Computed values

## Ir2Co3 [I4/mmm], Fe substituting for Ir, 1 in 10
PBEsol+DMFT results
maximum long-time d-shell magnetic moment in the paramagnetic phase: 1.411 μ_B
largest instantaneous d-electron local moment: 2.228 μ_B

## rhombohedral Ni₈Si₇Ge [R3]
PBEsol+DMFT results
maximum long-time d-shell magnetic moment in the paramagnetic phase: 0.041 μ_B
largest instantaneous d-electron local moment: 0.966 μ_B
m*/m_band: 1.124

## cubic VMnFeGa [F4̄3m]
PBEsol+DMFT results
maximum long-time d-shell magnetic moment in the paramagnetic phase: 1.320 μ_B
largest instantaneous d-electron local moment: 2.394 μ_B
m*/m_band: 2.141

## monoclinic NiCo [P2/m]
PBEsol+DMFT results
maximum long-time d-shell magnetic moment in the paramagnetic phase: 1.020 μ_B
largest instantaneous d-electron local moment: 1.688 μ_B
m*/m_band: 2.490

## trigonal BaRhBiO₆ [P312]
PBEsol+DMFT results
maximum long-time d-shell magnetic moment in the paramagnetic phase: 1.255 μ_B
largest instantaneous d-electron local moment: 1.819 μ_B

## trigonal potassium hexachloroniobate(IV) (K₂NbCl₆) [P3̄m1]
PBEsol+DMFT results
maximum long-time d-shell magnetic moment in the paramagnetic phase: 0.909 μ_B
largest instantaneous d-electron local moment: 1.602 μ_B

## V4MnAl [P4/mmm], (110) surface, 4.2 Å film
PBEsol+DMFT results
maximum long-time d-shell magnetic moment in the paramagnetic phase: 0.565 μ_B
largest instantaneous d-electron local moment: 2.078 μ_B
m*/m_band: 1.490

## tetragonal AgZn₂MnS₄ [I4̄2m], Al(Zn) defect, sublattice concentration 1/8
PBEsol+DMFT results
maximum long-time d-shell magnetic moment in the paramagnetic phase: 4.296 μ_B
largest instantaneous d-electron local moment: 4.374 μ_B

## monoclinic V₃TeSe₅ [Cm]
PBEsol+DMFT results
maximum long-time d-shell magnetic moment in the paramagnetic phase: 0.589 μ_B
largest instantaneous d-electron local moment: 1.945 μ_B
m*/m_band: 1.445

## Mg5CuO6 [C2/m]
PBEsol+DMFT results
maximum long-time d-shell magnetic moment in the paramagnetic phase: 0.947 μ_B
largest instantaneous d-electron local moment: 0.974 μ_B

## orthorhombic tantalum pentoxide (Ta₂O₅) [Pmmn], Mn(Ta) defect, doped with 25% manganese
PBEsol+DMFT results
maximum long-time d-shell magnetic moment in the paramagnetic phase: 2.002 μ_B
largest instantaneous d-electron local moment: 2.527 μ_B

## rhombohedral Sr₂FeAuO₆ [R3̄]
PBEsol+DMFT results
remark: not the ground state
maximum long-time d-shell magnetic moment in the paramagnetic phase: 4.405 μ_B
largest instantaneous d-electron local moment: 4.475 μ_B

## Fe3Co4 [R-3m], neutral Fe vacancy (next to 8 Co), 28-atom cell
PBEsol+DMFT results
maximum long-time d-shell magnetic moment in the paramagnetic phase: 2.247 μ_B
largest instantaneous d-electron local moment: 2.588 μ_B

## L10 NiFe [P4/mmm], Sn substituting for Ni, 25% Sn
PBEsol+DMFT results
maximum long-time d-shell magnetic moment in the paramagnetic phase: 1.989 μ_B
largest instantaneous d-electron local moment: 2.429 μ_B

## tetragonal TiAu₂ [I4/mmm]
PBEsol+DMFT results
maximum long-time d-shell magnetic moment in the paramagnetic phase: 0.416 μ_B
largest instantaneous d-electron local moment: 1.685 μ_B

## SrCo₂Ga₂, thin film exposing the (100) face, approximately 10 Å thick
PBEsol+DMFT results
maximum long-time d-shell magnetic moment in the paramagnetic phase: 0.881 μ_B
largest instantaneous d-electron local moment: 1.520 μ_B
m*/m_band: 2.022

## rock salt chromium nitride, (001) surface plane, film 6.1 angstroms in thickness
PBEsol+DMFT results
remark: not the ground state
maximum long-time d-shell magnetic moment in the paramagnetic phase: 2.104 μ_B
largest instantaneous d-electron local moment: 2.648 μ_B

## Ti₂AlC MAX phase
PBEsol+DMFT results
maximum long-time d-shell magnetic moment in the paramagnetic phase: 0.069 μ_B
largest instantaneous d-electron local moment: 1.554 μ_B

## tetragonal TiTa₂Fe₃ [P4/mmm]
PBEsol+DMFT results
maximum long-time d-shell magnetic moment in the paramagnetic phase: 0.804 μ_B
largest instantaneous d-electron local moment: 1.819 μ_B

## CrAsSe [P213], (001) surface, 6.0 Å film
PBEsol+DMFT results
maximum long-time d-shell magnetic moment in the paramagnetic phase: 3.135 μ_B
largest instantaneous d-electron local moment: 3.404 μ_B

## RhCo [P4mm], (110) surface, 3.7 Å film
PBEsol+DMFT results
maximum long-time d-shell magnetic moment in the paramagnetic phase: 1.450 μ_B
largest instantaneous d-electron local moment: 1.867 μ_B
m*/m_band: 3.569

## orthorhombic Co₃NiSiGe [Pmn2₁], (100) surface plane, film 3.7 angstroms in thickness
PBEsol+DMFT results
maximum long-time d-shell magnetic moment in the paramagnetic phase: 0.788 μ_B
largest instantaneous d-electron local moment: 1.562 μ_B
m*/m_band: 2.232

## Ba2TiMoO6 [I4/mmm]
PBEsol+DMFT results
maximum long-time d-shell magnetic moment in the paramagnetic phase: 1.347 μ_B
largest instantaneous d-electron local moment: 1.995 μ_B

## delafossite PdCoO2 [R-3m], sodium substituting for cobalt, 1 out of 7
PBEsol+DMFT results
maximum long-time d-shell magnetic moment in the paramagnetic phase: 0.391 μ_B
largest instantaneous d-electron local moment: 1.278 μ_B

## VSb2Se4 [C2/m]
PBEsol+DMFT results
maximum long-time d-shell magnetic moment in the paramagnetic phase: 3.008 μ_B
largest instantaneous d-electron local moment: 3.145 μ_B

## orthorhombic Mg₂GaPN₄ [Pmn2₁], Cu(Mg) defect, doped with 25% copper
PBEsol+DMFT results
maximum long-time d-shell magnetic moment in the paramagnetic phase: 0.911 μ_B
largest instantaneous d-electron local moment: 0.970 μ_B

## TaNb2VN4 [P3m1], (11-20) surface, 4.3 Å film
PBEsol+DMFT results
maximum long-time d-shell magnetic moment in the paramagnetic phase: 0.412 μ_B
largest instantaneous d-electron local moment: 1.811 μ_B
m*/m_band: 1.224

## Cr3Ge [Pm-3n]
PBEsol+DMFT results
maximum long-time d-shell magnetic moment in the paramagnetic phase: 0.190 μ_B
largest instantaneous d-electron local moment: 1.960 μ_B

## hexagonal Ta₃NiS₆ [P6₃22], V(Ta)⁰ defect (site 1 of 2), cell size N_atoms = 40
PBEsol+DMFT results
maximum long-time d-shell magnetic moment in the paramagnetic phase: 0.602 μ_B
largest instantaneous d-electron local moment: 1.119 μ_B

## cubic Co₇Pt [Fm3̄m], Cu(Pt) defect, sublattice concentration 1/4
PBEsol+DMFT results
maximum long-time d-shell magnetic moment in the paramagnetic phase: 1.014 μ_B
largest instantaneous d-electron local moment: 1.702 μ_B

## double perovskite Ca₂CoTeO₆
PBEsol+DMFT results
maximum long-time d-shell magnetic moment in the paramagnetic phase: 2.857 μ_B
largest instantaneous d-electron local moment: 2.884 μ_B

## tetragonal WTiO₄ [I4̄m2], N(O) defect (next to 2 Ti and 1 W), doped with 12.5% nitrogen
PBEsol+DMFT results
maximum long-time d-shell magnetic moment in the paramagnetic phase: 0.000 μ_B
largest instantaneous d-electron local moment: 1.256 μ_B